r2SCAN meta-GGA gives the Se5Te(100) surface [C2] (21.1 Å thick film) an IP of 5.7 eV.